RPBE run on Al3PAs2 (I-4m2), (100) surface, 4.0 Å film finished: ionization potential = 5.44 eV
PBE0@PBE run on (11-20)-oriented ordered Al0.5Ga0.5N surface (P3m1, trigonal), 9.4 Å thick layer finished: ionization potential = 7.12 eV
LDA run on (110)-oriented ordered HgS0.5Se0.5 surface (Pmc2_1, orthorhombic), 3.7 Å thick layer finished: ionization potential = 5.47 eV
LDA run on AlN, sheet finished: ionization potential = 5.58 eV
LDA run on (111)-oriented cuprite-type Ag2O surface, 5.4 Å thick layer finished: ionization potential = 5.80 eV
LDA run on monoclinic ZrO2 (P21/c), (010) surface, 7.9 Å film finished: ionization potential = 4.06 eV
rev-vdW-DF2 run on 3R-MoSe2, sheet, 1 monolayer finished: ionization potential = 5.47 eV
HSE06 run on (11-20)-oriented CdZn4S3Te2 surface (R3m, rhombohedral), 8.3 Å thick layer finished: ionization potential = 6.06 eV
PBEsol+D3 run on (111)-oriented antifluorite Li2Se surface, 10.3 Å thick layer finished: ionization potential = 4.45 eV
HSE03 run on cubic diamond (C), (111) facet, H-capped slab of thickness 8.2 Å finished: ionization potential = 4.09 eV
PBE+D3(BJ) run on Sn2S3Se (Cm), sheet, 3 layers (remark: doubtful) finished: ionization potential = 6.00 eV
PBEsol run on hübnerite (MnWO4), (001) facet, 10.0 Å thick layer finished: ionization potential = 5.33 eV
RPBE+D3(BJ) run on (11-20)-oriented ordered HgSe0.5Te0.5 surface (P3m1, trigonal), 8.8 Å thick layer finished: ionization potential = 5.01 eV
PBEsol run on (010)-oriented GaAlO3 surface (Cc, monoclinic), 5.6 Å thick layer finished: ionization potential = 7.16 eV
HSE06 run on SnGeO4, sheet finished: ionization potential = 9.69 eV
PBE run on GaSb, (110) film, about 13 Å thick, with As for the outermost Sb finished: ionization potential = 4.58 eV